Simulation summary

crystal & symmetry & system & theory & remark & result \\
\hline
tetragonal Pb3SSeTe (100) & I4mm, no. 107 & 8.7 Å thick film & PBE & - & conduction band minimum below the vacuum level 3.85 eV \\
CdZnCl$_4$ & #12 & - & PET-OMat-S (machine-learned potential) & doubtful: it includes the strain energy of another functional's geometry & enthalpy of formation -1.25 eV atom⁻¹ \\
Ru2CoCu & Pmmm & (110) surface, 8.4 Å film & WC & doubtful & theoretical band-gap energy 0.00 eV \\
Na$_4$OBr$_2$(001) & #139 & 21.8 Å film & PBE & doubtful: the cell may not be fully relaxed & conduction band minimum below the vacuum level 2.02 eV \\
TiGeO$_4$(001) & #88 & 10.2 Å film & LDA+U & - & conduction band minimum below the vacuum level 4.74 eV \\
Ni$_2$HgPb & #187 & - & PBE & - & ρ 11.81 g/cm^3; mean nearest-neighbour distance 2.677 Å; a-axis length 5.326 Å; cell parameter along the c axis 9.015 Å; mean separation ⟨d⟩ between mercury and its 9 closest neighbors 2.843 Å \\
CoAl & #12 & neutral Al$_\text{Co}$ defect, 36-atom cell & PBEsol & - & mean outward relaxation of the nearest neighbours around the defect 0.044 Å; largest displacement of a host atom 0.148 Å \\
InAl$_2$As$_3$ & #156 & neutral H$_\text{i}$ defect, 54-atom cell, from the pure elements & PBEsol & doubtful & E$_{form}$ 1.16 eV \\